Computed values

Calculations on copper incorporated on the nickel sublattice (Cu_Ni) in Fe6PtNi (Fm-3m, no. 225) (sublattice concentration 1/4) with MACE-MPA-0 (machine-learned potential) yield a substitution energy of 0.19 eV. With MACE-MPA-0 (machine-learned potential), we obtain for selenium incorporated on the phosphorus sublattice (Se_P) in AlGaP2 (P-4m2, no. 115) (sublattice concentration 1/16) a substitution energy of -0.02 eV. Calculations on magnesium incorporated on the cadmium sublattice (Mg_Cd) (site 2 of 2) in Cd2InVAs4 (I-4, no. 82) (sublattice concentration 1/8) with PET-OMat-S (machine-learned potential) yield a substitution energy of -0.69 eV. Calculations on Pb substituting for Al (site 2 of 2) in ScGaAl2S6 (R3) (1 in 6) with DFT (PBE) yield a substitution energy of 2.35 eV. Calculations on gallium incorporated on the zinc sublattice (Ga_Zn) (site 1 of 3) in MgZnO2 (Pm, no. 6) (sublattice concentration 1/6) with SevenNet-0 (machine-learned potential) yield a substitution energy of 1.14 eV. With PET-MAD-S 1.6 (machine-learned potential), we obtain for Cd substituting for Cu in YCu (Pm-3m) (1 in 16) a substitution energy of -0.14 eV. With MACE-MPA-0 (machine-learned potential), we obtain for N substituting for O (site 1 of 3) in PbTiO3 (Pmm2) (under +0.75% of biaxial strain in the (100) plane, 1 in 18) a substitution energy of 4.08 eV. With DFT (PBEsol), we obtain for Zn substituting for Ir in ThIr (Cmcm) (1 in 12) a substitution energy of 1.40 eV. With PBEsol+D3, we obtain for C substituting for N (next to 3 Al and 1 In) in InAlN2 (Cm) (under +1% of biaxial strain in the (10-10) plane (on the ordered crystal's own axes), 1 in 16) (remark: doubtful: it includes the strain energy of another functional's geometry) a substitution energy of 4.30 eV. With PBE+D3(BJ), we obtain for mercury incorporated on the gallium sublattice (Hg_Ga) (site 2 of 4) in Ga4SeS3 (P1, no. 1) (sublattice concentration 1/16) a substitution energy of 1.63 eV. Calculations on Ge substituting for Si in TaSiAs (P4/nmm) (1 in 8) with PET-OMAD-S (machine-learned potential) yield a substitution energy of 0.52 eV. Calculations on Al substituting for Ni in CoPt2NiSi4 (Pm) (1 in 4) with DFT (PBEsol) yield a substitution energy of 1.97 eV. Calculations on bismuth incorporated on the tin sublattice (Bi_Sn) (site 3 of 3) in SnSiGe2 (P3m1, no. 156) (sublattice concentration 1/9) with DFT (PBE) (remark: doubtful: it includes the strain energy of another functional's geometry) yield a substitution energy of 0.89 eV. With DFT (PBEsol), we obtain for bismuth incorporated on the titanium sublattice (Bi_Ti) in BaSrTiZrO6 (F-43m, no. 216) (sublattice concentration 1/4) (remark: doubtful) a substitution energy of 7.70 eV. Calculations on antimony incorporated on the molybdenum sublattice (Sb_Mo) in WMoS4 (P-6m2, no. 187) ((0001)-oriented, in-plane biaxial strain of +2%, 1 of 4 sites doped) with DFT (PBEsol) (remark: doubtful: it includes the strain energy of another functional's geometry) yield a substitution energy of 5.89 eV. With DFT (PBEsol), we obtain for F substituting for N (next to 3 Nb and 3 Ta) in TaNb3N4 (P-6m2) (1 in 16) a substitution energy of 2.51 eV. With DFT (PBE), we obtain for gold incorporated on the copper sublattice (Au_Cu) in LaCu2Ge2 (I4/mmm, no. 139) (sublattice concentration 1/10) a substitution energy of -0.09 eV. Calculations on nitrogen incorporated on the oxygen sublattice (N_O) in low quartz (SiO2) (sublattice concentration 1/18) with SevenNet-l3i5+D3(BJ) (machine-learned potential) yield a substitution energy of 5.39 eV. With DFT (PBEsol), we obtain for Sn substituting for Nb in Li2TaNbO6 (R3) (1 in 4) a substitution energy of 6.70 eV. Calculations on titanium incorporated on the tantalum sublattice (Ti_Ta) (site 2 of 2) in ZrTa4C5 (C2/m, no. 12) (sublattice concentration 1/12) with SevenNet-l3i5 (machine-learned potential) yield a substitution energy of -0.77 eV. With LAK, we obtain for zirconium incorporated on the hafnium sublattice (Zr_Hf) in HfSiS (P4/nmm, no. 129) ((001)-oriented, in-plane biaxial strain of -1%, 1 of 8 sites doped) (remark: doubtful: it includes the strain energy of another functional's geometry) a substitution energy of -0.26 eV. With PBE+D3(BJ), we obtain for In substituting for Sn in ZrSnSe3Te (P3m1) (1 in 4) a substitution energy of 0.20 eV. Calculations on tin incorporated on the aluminum sublattice (Sn_Al) in V2AlC MAX phase (sublattice concentration 1/8) with PET-MAD-S 1.6 (machine-learned potential) yield a substitution energy of 0.74 eV. Calculations on chlorine incorporated on the tellurium sublattice (Cl_Te) in maslovite (PtBiTe) (sublattice concentration 1/8) with SevenNet-l3i5 (machine-learned potential) yield a substitution energy of 0.46 eV.